Computed values

Compound & Space group & Functional & L* & Color coordinate a* & CIELAB yellow-blue coordinate b* & CIELAB chroma \\
\hline
Ti3Ni4P4 & Pm & r²SCAN & 76 & 1 & 1 & 1 \\
monoclinic Bi5Ga2Sr4 & P2/m & r2SCAN+rVV10 & 75 & -3 & -1 & 3 \\
cubic FeMnCrGe & F-43m & r²SCAN & 77 & -6 & 1 & 6 \\
orthorhombic Ta4TiB6 & Cmmm & r²SCAN & 77 & 2 & 6 & 6 \\
tetragonal GaPt2YGe & P4/nmm & r²SCAN & 73 & 4 & 9 & 9 \\
Cr3Si-type OsNb3 & - & r²SCAN & 84 & -2 & 1 & 2 \\
hexagonal In3AgCu2La3 & P-62m & r²SCAN & 82 & -2 & 5 & 5 \\
tetragonal GaHf4Ge & I422 & r²SCAN & 71 & 1 & -1 & 1 \\
orthorhombic PtTl2I5 & Fmmm & r2SCAN+rVV10 & 52 & 7 & -2 & 7 \\
tetragonal MgY4Te5 & I4/m & r2SCAN+rVV10 & 48 & 26 & 1 & 27 \\
monoclinic Pt2Ca3Ba2 & C2/m & r²SCAN & 79 & -4 & 24 & 24 \\
rhombohedral InNb2C & R-3m & r²SCAN & 75 & 2 & -3 & 3 \\
monoclinic AlY6Se3S2 & C2/m & r²SCAN & 67 & 4 & 11 & 11 \\
orthorhombic Ru3TaP2 & Pmc21 & r²SCAN & 79 & -1 & 2 & 3 \\
monoclinic Sn3Au2La & C2/m & r²SCAN & 82 & 1 & 2 & 2 \\
tetragonal Ga8Pd4Ba & I4/mmm & r²SCAN & 83 & -2 & 2 & 3 \\
orthorhombic Al2La3Sr & Pmc21 & r²SCAN & 81 & -2 & 1 & 2 \\
trigonal Ga6Zr10C & P-31m & r²SCAN & 74 & 3 & 3 & 5 \\
WRu3 & Imm2 & r²SCAN & 85 & 0.00 & -1 & 1 \\
rhombohedral In2CaSb2 & R-3m & r2SCAN+rVV10 & 73 & -3 & -2 & 3 \\
monoclinic TaZrCeN3 & P21/m & r²SCAN & 71 & 1 & 9 & 9 \\
hexagonal Pu3GeC & P63/mmc & r²SCAN & 75 & -2 & 3 & 4 \\
La3Cu2S6 & I4/mmm & r²SCAN & 57 & -1 & -6 & 7 \\
tetragonal AgCu8 & I4/mmm & r²SCAN & 86 & 1 & 8 & 8 \\